According to r²SCAN, Ni3Pd2Cu3 in R-3m has an atomic volume of 12.0 Å^3/atom.

According to r²SCAN+rVV10, CsFeSe2 in C2/c, #15 has a net magnetic moment μ of 0.00 μB per atom.

According to r²SCAN+U+rVV10, hohmannite (Fe2O(SO4)2·8H2O) has a ρ of 2.35 g/cm³ and an energy relative to competing phases of 4 meV atom⁻¹. When Fe2O(SO4)2·8H2O (P-1) is measured, the density is 2.28 g/cm³ (hohmannite, X-ray cell).

At the GGA-PBEsol level, the (010) face of MoMn2C in Cmcm, #63 (NM calculation) shows a vacuum work function of 5.04 eV.

According to r²SCAN, Bi2CoO4 in Fddd, #70 has a highest magnetic moment on any atom of 2.39 Bohr magnetons, a saturation magnetisation μ_0M_s of 0.00 T and a magnetic energy difference ΔE = E_other − EFM (lowest-energy other order) of -7 meV per magnetic atom.

At the r²SCAN level, ZnAl2S4 in P2_1, #4 shows an incompressibility of 26 GPa.

At the r²SCAN+rVV10 level, Sn3S5 in C2/m, #12 shows an atomic volume of 25.6 Å^3/atom.

According to r²SCAN, Sr2GeO3 in Pnma, #62 has an E_form of -2.56 eV/atom.

According to r²SCAN, ScZn2Ge3 in P3m1 has an E_form of -0.27 eV/atom.

At the r²SCAN+U+rVV10 level, CrVF7 in C222_1, #20 shows a ρ of 3.89 g/cm³ and an energy relative to competing phases of 27 meV atom⁻¹.

According to r²SCAN+rVV10, AlTiNS2 in P3m1 has an atomic volume of 16.4 Å^3/atom.

At the r²SCAN level, the (111) face of Mn4Co8Si3B in Pm-3m, #221 shows a surface energy per unit area of 2.39 J/m².